According to PBEsol, MnGa2O4 (Fd-3m) has an energy of formation of -1.82 eV per atom.